Computed values

[r2SCAN] RbVBr₆ [C2/m, no. 12] (remark: without LO-TO splitting): highest Γ-point phonon frequency = 240 cm^-1
[r2SCAN] ordered Ge₀.₇₅Si₀.₂₅ [R3m, no. 160]: computed VBM–CBM gap = 0.63 eV